Computed values

compound & space group & system & functional & mean NN distance [Å] & extent of the slab's atomic coordinates along the surface normal [Å] & min. internuclear distance [Å] \\
\hline
B19 TiPd(110) slab & Pmma & 9.6 Å thick film & PBE & 2.613 & 8.101 & 2.568 \\